DFT results

[hybrid DFT (HSE06)] HNaSe in P2_1/m: calculated electronic band gap = 3.6 eV
[a learned potential, which relaxed it where DFT didn't] Ni2PdSi in I4/mcm: volume V from ML-potential-only geometry optimization = 11.77 Å³ per atom, MLIP formation energy of the MLIP-relaxed structure = -0.446 eV/atom, energy above hull after MLIP-only relaxation = 68 meV/atom
[DFT (r2SCAN)] K2TeSe2 in Cmc21: average volume per atom = 32 Å³ per atom
[r²SCAN+rVV10] LiRhIn2 in Fm-3m: net spin moment = 0.0 μB per atom
[r²SCAN, of the electrons alone] Cl2O4Sr in Ccce: refractive index anisotropy (Δn) = 0.086, n = 1.708
[hybrid DFT (HSE06)] half-Heusler NiSiTi: calculated smallest direct gap = 1.81 eV
[r²SCAN+rVV10] ordered Cs0.5Li0.5Br in P4/nmm: average volume per atom = 32 Å³ per atom
[DFT (r2SCAN)] In2O7P2 in P2_1/c: formation energy per atom = -2.1 eV/atom